Computed values

With r²SCAN, we obtain for Nd2SmPa3O12 (Fddd) a volume of 14 Å³ per atom.
Calculations on NaSc5Ir4Ag2 (P4/nmm) with r²SCAN yield a volume of 18 Å³ per atom.
Calculations on the (100) surface of ScHfCo6B4 (Pmmm) with r²SCAN yield a surface energy of 2.6 J/m².
With r²SCAN+D4, we obtain for ZnPtTe4 (P2/m) a density of 8.48 g/cm³, an energy above competing phases of 116 meV/atom and a states at Fermi level of 0.39 per eV per atom.